monoclinic hafnium dioxide in P2₁/c, No. 14, Rh interstitial, charge 0, spin 1/2, about C1 symmetry, nucleus: O with 3 Hf at 2.09 to 2.15 Å and 1 Rh at 2.17 Å, 2.17 Å from the atom with the most spin / DFT-HSE06 (remark: this charge is never the stable one) / atomic p spin population ρp (PAW sphere) 0.039 electrons
low quartz (silicon(IV) oxide), Li–B defect pair (Liᵢ–B_Si), charge +1, spin 1/2, about C1 symmetry, nucleus: O with 1 Si at 1.67 Å and 1 Li at 1.90 Å, with the most spin / DFT-HSE06 / atomic p spin population ρp (PAW sphere) 0.701 electrons